Computed values

AgPdPb8 (C222) / r2SCAN (remark: doubtful: the cell and its end members may not have kept one structure) / alloy formation enthalpy from the Ccce parent compounds PdPb4 and AgPb4 -4.602 meV/atom